Simulation summary

crystal	symmetry	theory	result
BaPdO2	Cmcm, no. 63	r2SCAN+rVV10	wavenumber of the lowest optical phonon at the Γ point -51 cm-1; highest zone-centre phonon wavenumber with the longitudinal-optical (LO) correction 549 cm-1
SiO2	C2/m, no. 12	r2SCAN+rVV10	wavenumber of the lowest optical phonon at the Γ point 14 cm-1; highest zone-centre phonon wavenumber with the longitudinal-optical (LO) correction 1281 cm-1
Hg2As3I	C2/c, no. 15	r2SCAN+rVV10	wavenumber of the lowest optical phonon at the Γ point 30 cm-1; highest zone-centre phonon wavenumber with the longitudinal-optical (LO) correction 260 cm-1; average polar-mode frequency ⟨ω⟩ 62 cm-1
ZnSb2	Pna21, no. 33	r2SCAN+rVV10	wavenumber of the lowest optical phonon at the Γ point 40 cm-1; highest zone-centre phonon wavenumber with the longitudinal-optical (LO) correction 217 cm-1
LaGaSe2	R-3m, no. 166	r2SCAN+rVV10	wavenumber of the lowest optical phonon at the Γ point 50 cm-1; highest zone-centre phonon wavenumber with the longitudinal-optical (LO) correction 192 cm-1; average polar-mode frequency ⟨ω⟩ 70 cm-1
alpha-V2O5	Pmmn, no. 59	r2SCAN+rVV10	wavenumber of the lowest optical phonon at the Γ point 64 cm-1; highest zone-centre phonon wavenumber with the longitudinal-optical (LO) correction 1104 cm-1
Sr3As11P3	P1, no. 1	r2SCAN+rVV10	wavenumber of the lowest optical phonon at the Γ point 35 cm-1; highest zone-centre phonon wavenumber with the longitudinal-optical (LO) correction 369 cm-1
KNaO	P4/nmm	r2SCAN+rVV10	wavenumber of the lowest optical phonon at the Γ point 94 cm-1; highest zone-centre phonon wavenumber with the longitudinal-optical (LO) correction 439 cm-1; lowest polar transverse optical phonon frequency ω_TO 94 cm-1; static birefringence 0.78
K4Li3Be3(BF4)F12	Cc, no. 9	r2SCAN+rVV10	wavenumber of the lowest optical phonon at the Γ point -5 cm-1; highest zone-centre phonon wavenumber with the longitudinal-optical (LO) correction 1099 cm-1
ordered In0.5Ga0.5S	P-1, no. 2	r2SCAN+rVV10	wavenumber of the lowest optical phonon at the Γ point 65 cm-1; highest zone-centre phonon wavenumber with the longitudinal-optical (LO) correction 338 cm-1
MgI3(SCN)	Pmn21, no. 31	r2SCAN+rVV10	wavenumber of the lowest optical phonon at the Γ point 12 cm-1; highest zone-centre phonon wavenumber with the longitudinal-optical (LO) correction 2238 cm-1
LaBr3(ClO2)2	P2/m, no. 10	r2SCAN+rVV10	wavenumber of the lowest optical phonon at the Γ point -55 cm-1; highest zone-centre phonon wavenumber with the longitudinal-optical (LO) correction 834 cm-1
K2Be2TeS4	Cmcm, no. 63	r2SCAN+rVV10	wavenumber of the lowest optical phonon at the Γ point 18 cm-1; highest zone-centre phonon wavenumber with the longitudinal-optical (LO) correction 619 cm-1
cinnabar (HgS)	P3221, no. 154	r2SCAN+rVV10	wavenumber of the lowest optical phonon at the Γ point 37 cm-1; highest zone-centre phonon wavenumber with the longitudinal-optical (LO) correction 358 cm-1
NaBeSb	P63/mmc, no. 194	r2SCAN+rVV10	wavenumber of the lowest optical phonon at the Γ point 51 cm-1; highest zone-centre phonon wavenumber with the longitudinal-optical (LO) correction 557 cm-1; average polar-mode frequency ⟨ω⟩ 142 cm-1
LiLuTe2	R-3m, no. 166	r2SCAN+rVV10	wavenumber of the lowest optical phonon at the Γ point 96 cm-1; highest zone-centre phonon wavenumber with the longitudinal-optical (LO) correction 283 cm-1; average polar-mode frequency ⟨ω⟩ 131 cm-1
K2PdP2	Cmcm, no. 63	r2SCAN+rVV10	wavenumber of the lowest optical phonon at the Γ point 66 cm-1; highest zone-centre phonon wavenumber with the longitudinal-optical (LO) correction 503 cm-1
BaF2	P-3m1, no. 164	r2SCAN+rVV10	wavenumber of the lowest optical phonon at the Γ point 107 cm-1; highest zone-centre phonon wavenumber with the longitudinal-optical (LO) correction 372 cm-1; lowest principal static relative permittivity 8.53
Li2NiCuP2	P-4m2	DFT-PBEsol	wavenumber of the lowest optical phonon at the Γ point 135 cm-1; maximum zone-center phonon frequency without the nonanalytic correction 526 cm-1; rms vibrational wavenumber 318 cm-1
Na2AuAs	Cmcm, no. 63	r2SCAN+rVV10	wavenumber of the lowest optical phonon at the Γ point 50 cm-1; highest zone-centre phonon wavenumber with the longitudinal-optical (LO) correction 252 cm-1
CsBi2ClF6	P-3m1, no. 164	r2SCAN+rVV10	wavenumber of the lowest optical phonon at the Γ point -44 cm-1; highest zone-centre phonon wavenumber with the longitudinal-optical (LO) correction 500 cm-1
TlLuTe2	R-3m, no. 166	r2SCAN+rVV10	wavenumber of the lowest optical phonon at the Γ point 43 cm-1; highest phonon frequency 160 cm-1
BeGaF5	C2/c	r2SCAN+rVV10	wavenumber of the lowest optical phonon at the Γ point 36 cm-1; highest zone-centre phonon wavenumber with the longitudinal-optical (LO) correction 930 cm-1
YAgTe2	P3m1, no. 156	r2SCAN+rVV10	wavenumber of the lowest optical phonon at the Γ point 57 cm-1; highest zone-centre phonon wavenumber with the longitudinal-optical (LO) correction 195 cm-1